CaMgSi₂O₆ in No. 2, temperature: 1200 by PET-MAD => maximum minus minimum axial CTE (300–1200 K, uMLIP MD) 3.6 ppm/K